Simulation summary

formula  symmetry  system  theory  result
Al3Hf5C  P63/mcm, No. 193  -  r2SCAN+rVV10  density 10.17 g cm⁻³; energy relative to competing phases 74 meV per atom; cohesive energy Ec 6.35 eV/atom; N(EF) 0.67 per eV per atom
Zr6MgN  P-1, No. 2  -  r2SCAN  total magnetic moment per atom 0.0 μB per atom
V2KTe3  R-3m, No. 166  (01-15) surface plane  r2SCAN+rVV10  surface energy γ 0.5 J m⁻²
Sn3Ti16FeO40  P1, No. 1  -  r2SCAN  K0 191 GPa
Cd2Mg2TeSe3  C2, No. 5  Li_Mg  the study of a defect (r2SCAN+rVV10, against HSE06's band edges, with one trapped carrier's self-interaction removed)  defect formation energy for a midgap Fermi level, minimized over the allowed atomic chemical potentials 0.34 eV
NiFe8  C2/m, No. 12  (310) surface plane  r2SCAN  surface energy γ 2.6 J m⁻²
PrSi2  I41/amd  -  r2SCAN  K0 84 GPa
Zr2MgN  R-3m, No. 166  -  PBEsol  density 5.20 g cm⁻³; energy relative to competing phases 62 meV per atom; N(EF) 0.89 per eV per atom
GaK3Te3  P21/c, No. 14  -  HSE06  computed lowest direct bandgap 2.34 eV; computed SOC-corrected band gap 2.14 eV
SnIn2Te  I-42d, No. 122  -  r2SCAN+rVV10  lowest antisite pair formation energy 0.52 eV
Hf4CuCa23O32  Cm, No. 8  -  r2SCAN0  E_form -3.3 eV/atom
SnGa8  I4/mmm, No. 139  -  PBEsol  density 6.62 g cm⁻³; energy relative to competing phases 35 meV per atom; N(EF) 0.41 per eV per atom